{"compound": "OH-terminated α-Al2O3(0001) with 15.3 bridging OH nm⁻²", "system": "gain peak (mostly the O-H stretch of hydrogen-bonded OH bonded to two Al) in the infrared difference spectrum (after less before, reacting groups only, field normal to the surface, 20 cm-1 line width) of the step O-HfCl3* + H2O → O-HfCl2(OH)* + HCl (earlier: HfCl4 binds at O-H and loses Cl as HCl), lateral cell size 1.4 nm²", "method": "r2SCAN+rVV10", "remark": "not checked against measurements; the product may have lower forms", "increase in infrared intensity per cell (equivalent single line of the same height) [km/mol]": 85}
{"compound": "Si(001)-(2×1) surface covered with adsorbed hydrogen", "system": "gain peak (mostly the antisymmetric stretch of H bonded to two Si) in the infrared difference spectrum (after less before, reacting groups only, field normal to the surface, 20 cm-1 line width) of the step H* + H* → H2(g) (with both atoms from the first of two neighbouring top atoms that aren't dimerised (SiH-H and SiH-H); each site atom also has an outer H), lateral cell size 2.4 nm²", "method": "r2SCAN+rVV10", "remark": "not checked against measurements; this method's intensities are noisy on Si and Ge, and weak ones by twofold or more; the product may have lower forms", "increase in infrared intensity per cell (equivalent single line of the same height) [km/mol]": 5.4}
{"compound": "Q³ α-cristobalite SiO2(101) surface (4.9 SiOH nm⁻²)", "system": "gain peak (mostly the bend of OH bonded to Hf and Si) in the infrared difference spectrum (after less before, reacting groups only, field normal to the surface, 20 cm-1 line width) of the step O-HfCl3* + H2S → O-HfCl2(SH)* + HCl (earlier: HfCl4 binds at O-H and loses Cl as HCl), lateral cell size 1.6 nm²", "method": "r2SCAN+rVV10", "remark": "not checked against measurements; the product may have lower forms", "increase in infrared intensity per cell (equivalent single line of the same height) [km/mol]": 130}
{"compound": "otherwise H-terminated Ge(110)", "system": "gain peak (mostly the symmetric C-H stretch of CH3 bonded to Si) in the infrared difference spectrum (after less before, reacting groups only, field normal to the surface, 20 cm-1 line width) of the step SiH3CH3(g) → SiH2CH3* + H* (at two bonded surface atoms (bare Ge and bare Ge)), lateral cell size 1.4 nm²", "method": "r2SCAN+rVV10", "remark": "not checked against measurements; this method's intensities are noisy on Si and Ge, and weak ones by twofold or more; the product may have lower forms", "increase in infrared intensity per cell (equivalent single line of the same height) [km/mol]": 1.7}
{"compound": "clean AlAs(110)", "system": "gain peak (mostly the As-H stretch of AsH bonded to three Al) in the infrared difference spectrum (after less before, reacting groups only, field normal to the surface, 20 cm-1 line width) of the step AsH2C(CH3)3(g) → AsHC(CH3)3* + H* (at two bonded surface atoms (bare Al and bare As)), 1.4 nm² cell", "method": "r2SCAN+rVV10", "remark": "not checked against measurements; the product may have lower forms", "increase in infrared intensity per cell (equivalent single line of the same height) [km/mol]": 3.6}
{"compound": "(0001) surface of β-Si3N4 bearing 6.0 NH2 and 6.0 NH per square nanometer", "system": "gain peak (mostly the N-H stretch of weakly hydrogen-bonded NH bonded to two Si) in the infrared difference spectrum (after less before, reacting groups only, field normal to the surface, 20 cm-1 line width) of the step N-H* + SiH3(NiPr2) → N-SiH3* + HNiPr2, lateral cell size 1.5 nm²", "method": "r2SCAN+rVV10", "remark": "not checked against measurements; the product may have lower forms", "increase in infrared intensity per cell (equivalent single line of the same height) [km/mol]": 10}
{"compound": "hydroxylated (-111) surface of monoclinic HfO2 with 2.3 terminal OH/nm² and 2.3 bridging OH/nm²", "system": "gain peak (mostly the antisymmetric deformation of CH3 bonded to O) in the infrared difference spectrum (after less before, reacting groups only, field normal to the surface, 20 cm-1 line width) of the step O-H* + Hf(OMe)4 → O-Hf(OMe)3* + MeOH, lateral cell size 1.3 nm²", "method": "r2SCAN+rVV10", "remark": "not checked against measurements; the product may have lower forms", "increase in infrared intensity per cell (equivalent single line of the same height) [km/mol]": 2.6}
{"compound": "H-covered In0.5Ga0.5P(001)-2×2", "system": "gain peak (mostly the symmetric P-H stretch of PH2 bonded to P) in the infrared difference spectrum (after less before, reacting groups only, field normal to the surface, 20 cm-1 line width) of the step PH3(g) + H* → PH2* + H2(g) (at a surface P atom; with one H on each dimer), 1.3 nm² cell", "method": "r2SCAN+rVV10", "remark": "not checked against measurements; the product may have lower forms", "increase in infrared intensity per cell (equivalent single line of the same height) [km/mol]": 6.9}